Simulation summary

We ran PBEsol on the (010) surface of Sc3InN4 [C2/m] (8.0 Å film) and found that its mean distance to the nearest neighbour is 2.137 Å, its distance between the film's outermost nuclei is 6.384 Å and its shortest distance between two atoms is 2.038 Å.